Calculated properties

Rh3Zn2Sb (P-3m1) by LAK -> average DOS within approximately ±0.2 eV of the Fermi level 0.492 states/eV per atom